DFT results

When B4 P3 Sb1 (P3m1) (under uniaxial strain of +1% in the [1-100] direction) is calculated with BEEF-vdW (remark: doubtful: the smearing may have much effect on the result), the lowest optical phonon at the zone centre (negative if imaginary) is 106.0 cm⁻¹.

We ran MACE-MPA-0 (machine-learned potential) on B2 Nb4 Sn1 Te1 (P-6m2) (under uniaxial strain of +2.4% in the [11-20] direction) and found that its lowest optical phonon at the zone centre (negative if imaginary) is 75.71 cm⁻¹.